DFT results

DFT-HSE06 run on Al2O7Si2 [No. 15], V_O (q = 0) defect finished: change in net magnetic moment per vacancy = 0.00 Bohr magnetons
DFT-r2SCAN run on CdGaON [Pca21], neutral N vacancy finished: change in net magnetic moment per vacancy = 0.00 Bohr magnetons
DFT-r2SCAN run on AlN2Zr4 [No. 194], V_N (q = 0) defect finished: change in net magnetic moment per vacancy = -2.42 Bohr magnetons
DFT-r2SCAN run on Ba3Zr2O7 [I4/mmm], neutral Zr vacancy finished: change in net magnetic moment per vacancy = 0.00 Bohr magnetons
DFT-r2SCAN run on GaPSZn [No. 156], V_Ga (q = 0) defect finished: change in net magnetic moment per vacancy = 1.65 Bohr magnetons
DFT-r2SCAN run on Nb8Ga [Fmmm], neutral Nb vacancy finished: change in net magnetic moment per vacancy = 0.00 Bohr magnetons
DFT-r2SCAN run on rosiaite (O6PbSb2), V_O (q = 0) defect finished: change in net magnetic moment per vacancy = 0.00 Bohr magnetons
DFT-PBEsol run on Cr2Ge5Ti4 [No. 72], V_Ti (q = 0) defect finished: change in net magnetic moment per vacancy = 0.00 Bohr magnetons
r²SCAN+rVV10 run on CdCsLaTe3 [No. 63], V_Cd (q = 0) defect finished: change in net magnetic moment per vacancy = 0.00 Bohr magnetons
r²SCAN+rVV10 run on CuIn2LiTe4 [No. 82], V_Te (q = 0) defect finished: change in net magnetic moment per vacancy = 0.00 Bohr magnetons
DFT-r2SCAN run on N4Sc3Zr2 [No. 166], V_N (q = 0) defect finished: change in net magnetic moment per vacancy = 0.03 Bohr magnetons
DFT-r2SCAN run on LaN2Ti2 [No. 71], V_N (q = 0) defect finished: change in net magnetic moment per vacancy = 0.55 Bohr magnetons
DFT-r2SCAN run on InNb3O9 [No. 9], V_Nb (q = 0) defect finished: change in net magnetic moment per vacancy = 1 Bohr magnetons
DFT-r2SCAN run on Ba2GaGeN [No. 11], V_N (q = 0) defect finished: change in net magnetic moment per vacancy = 0.00 Bohr magnetons
r²SCAN+rVV10 run on AgInSSe [No. 9], V_Ag (q = 0) defect finished: change in net magnetic moment per vacancy = 0.00 Bohr magnetons
DFT-r2SCAN run on orthorhombic CaHfO3, V_O (q = 0) defect finished: change in net magnetic moment per vacancy = 0.00 Bohr magnetons